Simulation summary

Crystal, System, Method, Remark, Solute-induced increase in specific grain boundary resistance [fΩ m²], Resistance-area product [fΩ m²], Mean electron reflection probability [%], Landauer G/A [×10¹⁵ S/m²]
C at the Σ = 5 (310)[001] symmetric tilt grain boundary in bcc W, "interstitial solute, areal density 3.15 nm⁻²", LAK + Landauer transport, the same calculation in r2SCAN missed its lab check on pure metals' clean boundaries; the solute changed the boundary's structure; may not be converged, 0.51, 1.80, 57.9, 0.3224